DFT results

Formula  Symmetry  Case  Theory  Remark  Result
3C-SiC  F-43m  platinum atom occupying a silicon lattice site (Pt_{Si}), 3C polytype, charge 0, spin 1, about Cs symmetry, nucleus: C with 4 Si at 1.88 to 1.89 Å, 4.76 Å from the atom with the most spin, mean of 4 alike, the higher in isotropic coupling's size of 2 such  r²SCAN on HSE06 geometries  the ground state is unsure; in a test radical the isotropic part was over 25% off the all-electron value  ¹³C isotropic hyperfine parameter a_iso 6.37 MHz; dipolar ¹³C hyperfine coupling constant T (A∥ = a_iso + 2T) 0.80 MHz
diamond (C)  -  substitutional beryllium dopant complexed with a substitutional beryllium dopant (Be_{C}–Be_{C}), charge 0, spin 1, about C3v symmetry, nucleus: C with 3 C at 1.50 to 1.57 Å and 1 Be at 1.60 Å, 2.99 Å from the atom with the most spin, mean of 3 alike  HSE06  -  ¹³C isotropic hyperfine parameter a_iso 11.0 MHz; dipolar ¹³C hyperfine coupling constant T (A∥ = a_iso + 2T) 4.75 MHz; Voronoi spin population of the atom 0.070 electrons; atomic s spin population ρs (PAW sphere) 0.005 electrons; p-orbital spin population in the atom's PAW sphere 0.051 electrons